At the r²SCAN+SOC level, the (11-20) surface of CsLuTe2 in R-3m (4.4 Å film) shows an electron affinity of 2.36 eV. According to r²SCAN+D3(BJ), a two-dimensional crystal of PtSnS₂Se₂ in No. 8 (2-layer stack) (remark: doubtful) has an electron affinity of 4.66 eV. At the HSE06 level, ordered InP₀.₅Sb₀.₅(010) surface in No. 8 (film 8.8 angstroms in thickness) shows an electron affinity of 3.63 eV. At the r2SCAN level, tetragonal scheelite lutetium niobate(001) surface (film 8.1 angstroms in thickness) shows an electron affinity of 3.60 eV. According to HSE06, BiMgBaH(100) surface in No. 129 (film 7.1 angstroms in thickness) has an electron affinity of 2.57 eV. According to PBEsol+D3, LaCa₂SbO₆(001) surface in No. 14 (film 4.1 angstroms in thickness) has an electron affinity of 1.56 eV. At the LDA level, the (11-20) surface of Cs3GaF6 in R-3 (6.7 Å film) shows an electron affinity of 1.68 eV. At the r2SCAN level, ordered Mg₀.₅Hg₀.₅S(010) surface in No. 26 (film 21.0 angstroms in thickness) shows an electron affinity of 4.74 eV. According to r²SCAN+D3(BJ), the (001) surface of LiAlSi2O6 in C2/c (4.9 Å film) has an electron affinity of 2.99 eV. According to mTASK, the (110) surface plane of cerium(IV) silicate (CeSiO₄) in No. 141 (film 9.9 angstroms in thickness) has an electron affinity of 5.30 eV. At the HISS level, MgCaSrAsSb(100) surface in No. 36 (film 9.0 angstroms in thickness) shows an electron affinity of 2.78 eV. At the HSE06 level, the (110) surface of BNbO4 in F-43m (5.4 Å film) shows an electron affinity of 4.59 eV.